[r2SCAN meta-GGA] bixbyite Y2O3, Al–N complex (Al_Y–N_O), charge +3, C1 symmetry, local vibrational mode: the 3rd highest of 6: tilt of the defect Al atom's oscillation direction away from ⟨100⟩ = 15 degrees